Simulation summary

At the DD-PBE0 level, interstitial O in amorphous In-Ga-Zn oxide (In:Ga:Zn = 1:1:2) (at a site where it rests at charge 0 as a peroxide ion, with O bonded to Ga at 1.97 Å, Ga at 2.05 Å, and O bonded to Ga at 1.92 Å, Zn at 1.95 Å) (remark: a learned potential made the glass; not checked against measurements, and a related check on crystals missed; one site in one model; includes a lasting rearrangement of the glass) shows a (0/-2) CTL below the CBM of 1.31 eV.
At the DD-PBE0 level, O_i defect in amorphous In-Zn oxide, cation ratio In:Zn = 5:1 (where, in charge state 0, a peroxide bond joins an O lying 2.26 and 2.33 Å from two In atoms to an O lying 2.06 Å from Zn and 2.29 and 2.36 Å from two In atoms) (remark: a learned potential made the glass; not checked against measurements, and a related check on crystals missed; a single hole may be bound too weakly; one site in one model; includes a lasting rearrangement of the glass; a lower form of another sort isn't counted) shows a (-1/-2) CTL below the CBM of 1.22 eV and a (-1/-2) CTL above the VBM of 1.16 eV.
According to r²SCAN, N on O's site in amorphous In-Ga-Zn oxide (In:Ga:Zn = 1:2:1) (at an O site originally bonded to Ga at 1.82 Å, Ga at 1.87 Å, In at 2.08 Å) (remark: a learned potential made the glass; not checked against measurements, and a related check on crystals missed; the RPA puts such levels lower in energy; one site in one model; includes a lasting rearrangement of the glass) has a (+1/-1) CTL below the CBM of 0.79 eV.
According to HSE06 (relaxed in HSE06), Cl on O's site in amorphous Ga-Zn oxide (Ga:Zn = 5:1) (at an O site originally bonded to Ga at 1.79 Å, Ga at 1.88 Å, Ga at 1.91 Å) (remark: a learned potential made the glass; not checked against measurements; one site in one model; the ion has left its site, so it's more like an interstitial near a neutral vacancy) has a (+1/-1) CTL below the CBM of 0.73 eV.